We ran GGA-PBE on ordered Hg0.2Zn0.8S (No. 160) and found that its ρ is 4.824 g/cm^3, its average nearest-neighbor distance is 2.375 Å, its unit cell dimension a is 3.912 Å, its unit cell dimension c is 48.50 Å and its average distance from the Hg site to its 4 nearest neighbors is 2.541 Å.
When KGaSiO4 (P63) is calculated with r²SCAN, the ρ is 3.209 g/cm^3, the average nearest-neighbor distance is 1.839 Å, the unit cell dimension a is 5.185 Å, the unit cell dimension c is 8.931 Å and the average distance from the Ga site to its 4 nearest neighbors is 1.827 Å.
When ordered ZnMnAs0.5Sb0.5 (No. 99) is calculated with GGA-PBEsol, the ρ is 7.810 g/cm^3, the average nearest-neighbor distance is 2.568 Å, the unit cell dimension a is 3.542 Å, the unit cell dimension c is 7.409 Å and the average distance from the Zn site to its 12 nearest neighbors is 2.810 Å.
We ran rVV10 on Ge2As2Te5 (No. 156) and found that its ρ is 5.890 g/cm^3, its average nearest-neighbor distance is 2.900 Å, its unit cell dimension a is 4.219 Å and its unit cell dimension c is 34.13 Å. In experiments on Ge2As2Te5 (trigonal, P-3m1), the density is 6.3 g/cm³ (X-ray density).